We ran r2SCAN+rVV10 on AsS₂ (P2₁) and found that its shear modulus is 12 GPa and its Young's modulus is 30 GPa.
When HfInSc₃N₅ (R3m) is calculated with r2SCAN, the shear modulus is 150 GPa and the Young's modulus is 367 GPa.
We ran r2SCAN on PtCo₃ (Amm2) and found that its shear modulus is 78 GPa and its Young's modulus is 211 GPa.
When Li7O3F (P-3m1) is calculated with r2SCAN, the shear modulus is 63 GPa and the Young's modulus is 150 GPa.
When GaZrSc₂ (P3̄m1) is calculated with r2SCAN, the shear modulus is 43 GPa and the Young's modulus is 109 GPa.
When CaCd2Zn3 (Cmmm) is calculated with r2SCAN, the shear modulus is 36 GPa and the Young's modulus is 91 GPa.
We ran r2SCAN+rVV10 on GeSeS (I4₁/acd) and found that its shear modulus is 11 GPa and its Young's modulus is 28 GPa.
We ran r2SCAN on AlRe₃HfSc (R3m) and found that its shear modulus is 84 GPa and its Young's modulus is 224 GPa.
We ran r2SCAN on Ti3Au2C2 (R-3m) and found that its shear modulus is 78 GPa and its Young's modulus is 203 GPa.
In the lab, AlScO3 (perovskite, Pnma) shows a shear modulus of 140 GPa (isotropic aggregate). We ran r2SCAN on AlScO₃ (R3c) and found that its shear modulus is 110 GPa and its Young's modulus is 277 GPa.
We ran r2SCAN+rVV10 on InCaN (P6₃mc) and found that its shear modulus is 37 GPa and its Young's modulus is 94 GPa.
When Ir₂Cr₃KS₈ (C2/m) is calculated with r2SCAN, the shear modulus is 39 GPa and the Young's modulus is 99 GPa.
We ran r2SCAN+U on V2O5 (Imm2) and found that its shear modulus is 36 GPa and its Young's modulus is 90 GPa.
When SnCd₃₀Se₂₁S₁₁ (Cm) is calculated with r2SCAN+rVV10, the shear modulus is 15 GPa and the Young's modulus is 40 GPa.
When NaCl-type InTe is calculated with r2SCAN+rVV10, the shear modulus is 16 GPa and the Young's modulus is 44 GPa.
We ran PBEsol on BeCd₂MgTe₄ (I4̄) and found that its shear modulus is 17 GPa and its Young's modulus is 46 GPa.